Simulation summary

With DFT (PBE), we obtain for IrLaRbO4 [I4mm, no. 107] (biaxially strained by +1% in the (100) plane) a volume of 14.6 Å³/atom.
Calculations on Dy2O2Te [I4/mmm] (-0.75% biaxial strain in the (001) plane) with DFT (PBE) yield a net magnetic moment of 1.98 μB/atom.
Calculations on Ni6Ti2LiO13 [R-3, no. 148] with PBE+U yield a lattice constant a of 7.705 Å and a lattice constant c of 13.81 Å.
With MACE-MPA-0+D3(BJ) (machine-learned potential), we obtain for Ag2Rb2SiGeO6 [C2, no. 5] a formation energy of -1.68 eV/atom.
Calculations on Ta2CuLiO6 [R3, no. 146] with SevenNet-l3i5 (machine-learned potential) yield a formation energy of -2.36 eV/atom.
Calculations on W3SeO12 [Pmm2, no. 25] with DFT (PBE) yield a density of 6.141 g/cm³, a mean distance to the nearest neighbour of 1.790 Å, a lattice constant a of 5.252 Å, a lattice constant b of 10.51 Å, a lattice constant c of 4.029 Å and a mean distance from the Se site to its 5 nearest neighbours of 1.759 Å.
With r2SCAN meta-GGA, we obtain for VNbTi2Si4 [Pmmm] (at 2.5 GPa) a lattice constant a of 3.500 Å, a lattice constant b of 4.324 Å, a lattice constant c of 7.491 Å, a density of 5.156 g/cm³, a mean distance to the nearest neighbour of 2.553 Å and a mean distance from the V site to its 12 nearest neighbours of 2.732 Å.
With Stillinger-Weber (force field), we obtain for a 2D sheet of WSSe (remark: without LO-TO splitting) a highest zone-center phonon frequency of 483 cm-1.